Calculated properties

## one W atom on free-standing monolayer 1H-MoSe2 with one Mo vacancy
r2SCAN+rVV10 results
remark: this method missed its lab check
binding energy at the most stable site, relative to the free atom (positive = bound): 14.09 eV
formation energy at the most stable site, referenced to bulk W: -5.73 eV
most favourable site energy, adatom on the perfect sheet taken as zero: -12.50 eV

## InGaZnO4 (R3m) with Tl on 6.25% of the In sites (7.7×10²⁰ cm⁻³), crystal with Ga and Zn in separate layers, periodic array of neutral dopants, at the undoped r2SCAN lattice, no spin-orbit coupling
TASK on r2SCAN geometries results
remark: not checked against measurements
conduction band velocity renormalization v/v_undoped at the nominal Fermi level for one electron per dopant (corrected for Brillouin-zone folding): 0.83
retained spectral weight (unfolded conduction band, at the level for 1 electron/dopant): 70 %
Tl character of the conduction band at the Fermi level corresponding to one electron per dopant: 22 %
conduction-band character from the original atom on the dopant site before substitution, at the one-electron-per-dopant Fermi level: 1.7 %

## surface reaction SiClN(CH3)2(a) → N(CH3)2(a) + SiCl(a) on Si-terminated MnP-structured RhSi(011) (axes b < a < c)
rev-vdW-DF2 results
remark: this method missed its lab check; the top lies below the separated reactants or products
transition-state energy relative to the adsorbed reactant: 0.58 eV

## a-InGaZnO (In:Ga:Zn = 5:1:6), Ga atom (neighbours O at 1.85, 1.94, 2.05 and 2.10 Å; H at 1.59 Å; nearest metal Zn at 3.14 Å; 1.59 Å from the defect) at interstitial H (charge -1; as H on metal; nearest metals Ga at 1.6 Å, Ga at 2.4 Å, Zn at 2.4 Å, Zn at 2.9 Å and In at 3.2 Å)
LAK on r2SCAN geometries results
remark: such values missed their lab check; a learned potential made the glass; usually not the lowest form at this charge
quadrupole interaction constant C_Q of the ⁷¹Ga nucleus: -31.1 MHz
quadrupolar asymmetry: 0.11

## bond scission of adsorbed SiH(CH3)3 that gives Si(CH3)3* and H* on copper (111)
rev-vdW-DF2 results
remark: this method missed its lab check
transition-state energy relative to the adsorbed reactant: 0.28 eV
apparent activation energy relative to the gas-phase reactant: -0.26 eV

## gaseous SiCl2(O2CH), name: dichloro(formato)silicon
ωB97M-V//ωB97X-D3(BJ) results
remark: not checked against measurements
adiabatic electron affinity Eea: 3.16 eV

## amorphous Si3N4 with 4.3 NH2 and 4.3 NH per nm², reaction [CH3O3S]* + Ru(tmm)(CO)3 → [CH3O3S]Ru(tmm)(CO)2* + CO (Ru(tmm)(CO)3 = tricarbonyl(trimethylenemethane)ruthenium) at a full inhibitor layer of methanesulfonic acid (bound by MeSO3H + NH2* → CH3SO3* + NH3; 3.4 per nm²), less one molecule per cell,, 1.16 nm² cell
HSE06-D3(BJ)//r2SCAN+rVV10 results
remark: not checked against measurements; an unconfirmed saddle; its edge-sharing tetrahedra may be unusually reactive; one patch of a glass that a learned potential made; the slab has a lower form
ETS relative to the separated reactants: 1.23 eV
transition-state energy relative to the adsorbed state: 1.94 eV

## OH-terminated amorphous SiO2 (4.1 OH nm⁻²), reaction O-H* + Ru(EtCp)2 → O-Ru(EtCp)* + EtCpH (Ru(EtCp)2 = bis(ethylcyclopentadienyl)ruthenium) at a full inhibitor layer of butyltrihydroxysilane (bound by Si(nBu)(OH)3 + H* → SiC4H11O2* + H2O; 2.8 per nm²), less one molecule per cell,, 1.45 nm² supercell, gas pressure 10 Pa
transition-state theory on ωB97M-V//r2SCAN+rVV10 results
remark: not checked against measurements; an unconfirmed saddle; one patch of a glass that a learned potential made; the slab has a lower form; with estimated vibrations
Arrhenius parameter Ea for the rate constant from the adsorbed state at 250 °C: 2.38 eV
log10 of the first-order rate constant for reaction of the adsorbed species, in s⁻¹, at 250 °C: -11.8
log10(k_rev/s⁻¹) at 250 °C: 4.9
log10 of the reaction probability at 250 °C: -20.3

## MoO2Cl2* → MoOCl2* + O* on Mo(110) precovered with 10.7 H/nm², in-plane cell area 1.12 nm²
harmonic transition-state theory on RPBE//rev-vdW-DF2 results
remark: the layer rearranges into a higher form than its reference, and a lower one may exist; may be too fast, as any rise to the separated fragments isn't counted
log10 of the reactive uptake coefficient at 300 °C, excluding site blocking by the layer: 0.0

## a-InGaZnO (In:Ga:Zn = 1:3:6), Zn atom (bonded to 5 O; 3.81 Å from the defect) at an O vacancy holding one H (charge -1; as H on metal; the missing O was bonded to 2 Ga and 1 Zn; nearest metals Ga at 1.8 Å, Zn at 2.0 Å, Ga at 2.4 Å, Zn at 2.5 Å and Zn at 3.1 Å)
LAK on r2SCAN geometries results
remark: such values missed their lab check; a learned potential made the glass; it may ionize in a larger cell; metals trap two of the electrons, and in HSE06 such forms are almost never as stable as charge +1
zinc-67 quadrupolar coupling C_Q: 20.6 MHz

## clean (110) surface of RuAl, surface Al atom (bonded to 6 Ru and 3 Al, and to Ti of the adsorbate; level with the adsorbate-free surface's top heavy atom) beside intact adsorbed Ti(NMe2)4, at a coverage of 1.00/nm²
r2SCAN ΔSCF on r2SCAN+rVV10 geometries results
remark: its lab check passed, but had no case like this; its calibration, in a metal, may not carry over
Al 2p3/2 binding energy (referenced to the Fermi level, calibrated to one measured line): 71.93 eV

## beta-Ga2O3 (space group C2/m), N_O, threefold-coordinated O site with two tetrahedral Ga neighbors, neutral charge state, 1 unpaired electron, defect concentration 1 × 10²⁰ cm⁻³
PBEsol (partly with r2SCAN force constants) + T-matrix and Boltzmann transport results
remark: the same calculation in r2SCAN missed its lab check; leaves out scattering by the defect's spin or reorientation
⟨τph-def⁻¹⟩ at 1.5 THz (IFC perturbation only): 0.17 ns⁻¹
⟨τph-def⁻¹⟩ at 2 THz (IFC perturbation only): 0.71 ns⁻¹
⟨τph-def⁻¹⟩ at 3 THz (IFC perturbation only): 2.2 ns⁻¹
⟨τph-def⁻¹⟩ at 4 THz (IFC perturbation only): 15 ns⁻¹
⟨τph-def⁻¹⟩ at 6 THz (IFC perturbation only): 33 ns⁻¹

## gaseous Pd(mmp)2, mmp: 1-methoxy-2-methyl-2-propoxo
PBE0-D3(BJ) results
closest Pd-O separation between the central atom and its ligands: 1.971 angstrom
longest Pd–O distance from central atom to ligand: 2.042 angstrom
IAO charge on the central Pd: 0.83 e
atoms-in-molecules (AIM) charge of the central Pd atom: 0.93 e

## elementary step CHC* + * → CH* + C* on Ni(111)
RPBE//rev-vdW-DF2 results
transition-state energy relative to the adsorbed reactant: 1.35 eV

## a-In-Zn-O (cation ratio In:Zn = 1:1), Zn atom (bonded to 4 O and 1 H; to 4 O without the defect; 1.86 Å from the defect) at an O vacancy holding two H (charge +2; as one H on metal and a hydroxyl; the missing O was bonded to 2 In and 1 Zn; nearest metals Zn at 1.9 Å, In at 2.0 Å, In at 2.3 Å, In at 3.2 Å and In at 3.4 Å)
DFT (r2SCAN) results
remark: such values missed their lab check; a learned potential made the glass
zinc-67 quadrupolar coupling C_Q: 24.7 MHz
quadrupolar asymmetry: 0.57

## InGaZnO4 (amorphous, low density, 5.24 g/cm³), Zn atom (bonded to 4 O; 2.54 Å from the defect) at interstitial H (charge -1; as a hydroxyl; nearest metals Zn at 2.5 Å, In at 2.7 Å, Zn at 2.7 Å, Ga at 3.0 Å and Zn at 3.2 Å)
DFT (r2SCAN) results
remark: not checked against measurements; a learned potential made the glass; metals trap two of the electrons, and in HSE06 such forms are almost never as stable as charge +1; includes a lasting rearrangement of the glass; without the cell's charged background, about 0.2 eV higher per unit of positive charge; with the core hole its sign may differ
Zn 1s binding energy shift without final-state effects, relative to the Zn average in the defect-free film: -0.35 eV
Zn 1s binding energy shift without final-state effects, relative to the same atom in the absence of the defect: 0.10 eV

## Ge, (N_Ge–Si_Ge) defect complex, at the measured lattice, charge +1, C3v symmetry, local vibrational mode: the 3rd highest of 4, shared by the defect's N and Si, 2-fold degenerate
DFT (r2SCAN) results
kinetic energy fraction of the mode localized on the 2nd largest contributor of the 3 Ge neighbors at 2.20 Å from the defect N: 0.03
fraction of the mode's kinetic energy on a Ge atom 2.20 Å from the defect's N atom (3rd largest fraction among 3 such atoms): 0.03

## a-InGaZnO (In:Ga:Zn = 4:1:1), O atom (of those within 4 Å) whose 1s level changes most at an O vacancy holding two H (charge 0)
LAK ΔSCF on r2SCAN geometries results
remark: not checked against measurements; a learned potential made the glass; some sites include a lasting rearrangement of the glass
avg. ΔBE(O 1s) (4 sites, vs. mean O BE of the defect-free film): 0.19 eV
ΔBE(O 1s) relative to the O mean in the defect-free film (min of 4 sites): -0.18 eV
O 1s chemical shift with respect to the average O 1s binding energy in the defect-free film, highest of 4 sites: 0.76 eV
1-standard-deviation spread of the O 1s XPS chemical shift over 4 sites: 0.41 eV

## silicon-rich hydrogenated amorphous silicon nitride (SiN:H) with 13% H (modelled as Si52N56H16), reaction Si-Si + H2O → Si-OH + H-Si of one molecule with one Si-Si bond, at one 2.26 Å bond picked for a low transition state, with the attacked Si bonded to 3 N and 1 Si, and the leaving Si to 3 N and 1 Si at angles of 96°, 109° and 122° to the bond
r2SCAN+rVV10 results
remark: the glass is a bond-switching model
zero-point energy correction to the pre-reaction complex energy (relative to the free gas and the empty glass): 0.10 eV
zero-point energy correction to the reaction energy (relative to the free gas and the empty glass): 0.07 eV

## 5-layer stack of MoS2 in AbA BcB CaC BcB CaC stacking, stacking order: bottom → top, anions: uppercase
optB86b-vdW results
remark: not checked against measurements
calculated band gap: 0.97 eV

## 4H-SiC, Au_C, 4H phase, 1×10²⁰ cm⁻³ defects on C h sites, charge state +3, without free-carrier scattering
PBEsol (partly with r2SCAN force constants) + T-matrix and Boltzmann transport results
remark: the same calculation in r2SCAN missed its lab check on dopants that give free carriers; from a small supercell, whose images affect the defect strongly
mean inverse phonon lifetime at 2 THz from the defect mass difference alone: 6.3 ns⁻¹
mean inverse phonon lifetime at 3 THz from the defect mass difference alone: 100 ns⁻¹
mean inverse phonon lifetime at 4 THz from the defect mass difference alone: 820 ns⁻¹
mean inverse phonon lifetime at 6 THz from the defect mass difference alone: 100 ns⁻¹
mean inverse phonon lifetime at 8 THz from the defect mass difference alone: 60 ns⁻¹
mean inverse phonon lifetime at 12 THz from the defect mass difference alone: 89 ns⁻¹

## a-InGaZnO (In:Ga:Zn = 4:2:3), 12 O atoms (those within 4 Å of the defect) at an O vacancy (charge +2; the missing O was bonded to 2 In and 1 Zn; nearest metals Zn at 2.0 Å, In at 2.4 Å, In at 2.6 Å, In at 3.1 Å and Zn at 3.1 Å)
DFT (r2SCAN) results
remark: not checked against measurements; a learned potential made the glass; without the cell's charged background, about 0.2 eV higher per unit of positive charge
mean O 1s binding energy shift in the initial-state approximation, relative to the same atoms without the defect: 0.19 eV

## association of the [Zn(H2O)6]²⁺ and C6H5O7³⁻ ions in water to form [Zn(C6H5O7)(H2O)3]⁻ with loss of 3 H2O, ligand, in any protonation state: citrate
PBE0-D3(BJ)/SMD//B3LYP-D4 with 12 explicit outer waters results
remark: the same calculation in ωB97M-V/SMD missed its lab check; the method's mean absolute error on like measurements is 2.2 log units
lg K for complex formation at 25 °C: 13.9

## isolated potassium atom on a free-standing hexagonal BN monolayer with a single nitrogen vacancy, activated state for permeation through the membrane
r2SCAN+rVV10 results
signed height from the midplane of the layer, positive above: 0.23 angstrom
atoms-in-molecules (AIM) charge on K: 0.74 e
Hirshfeld-partitioned spin magnetization on K: 0.00 Bohr magnetons
total magnetic moment: 0 Bohr magnetons
shortest K–N distance d_min: 2.21 angstrom
shortest K–B distance d_min: 2.47 angstrom